Computed values

* InGaZnO₄ (amorphous, low density, 4.75 g/cm³), O atom (neighbours Ga at 1.81 Å (which has 4 O), In at 2.04 Å (4 O), Zn at 2.40 Å (5 O); 3.43 Å from the defect) at an O vacancy (charge 0; the missing O was bonded to 1 In and 2 Zn; nearest metals In at 2.0 Å, Zn at 2.2 Å, Zn at 2.6 Å, Ga at 3.1 Å and Ga at 3.3 Å): r2SCAN with a full core hole (remark: such values missed their lab check; a learned potential made the glass; includes a lasting rearrangement of the glass) oxygen K-edge absorption threshold shift ΔE relative to the same atom in the absence of the defect -0.95 eV, O K-edge XAS spectral centroid relative to that of the same atom in the absence of the defect -0.23 eV